Computed values

r²SCAN predicts that CuMg4Pd5 [P4/mmm] has a Fermi-level density of states of 0.29 per eV per atom.
r²SCAN gives CaZn5Zr4 [P4/mmm] a Fermi-level density of states of 0.26 per eV per atom.
r²SCAN gives Ni5CuGe2 [Pbam] a Fermi-level density of states of 0.42 per eV per atom.
r2SCAN+rVV10 predicts that RhSnSr [P4/nmm] has a Fermi-level density of states of 0.66 per eV per atom.
r²SCAN gives Al2Er3Ni6 [Im-3m] a Fermi-level density of states of 0.51 per eV per atom.
r²SCAN gives B4Fe3Rh2Y2 [Fmmm] a Fermi-level density of states of 0.15 per eV per atom.
r²SCAN predicts that Cr8Si8Ta3 [Pnma] has a Fermi-level density of states of 0.54 per eV per atom.
r²SCAN gives AgGa9In2 [P4/mmm] a Fermi-level density of states of 0.38 per eV per atom.
r²SCAN predicts that CrFeIr6 [P4/mmm] has a Fermi-level density of states of 0.79 per eV per atom.
r²SCAN gives Fe3Ga2Y [P6/mmm] a Fermi-level density of states of 0.53 per eV per atom.
r²SCAN predicts that MoNi2Rh [Pnma] has a Fermi-level density of states of 0.68 per eV per atom.
r²SCAN predicts that AgAl4Y2Zn3 [P-4m2] has a Fermi-level density of states of 0.33 per eV per atom.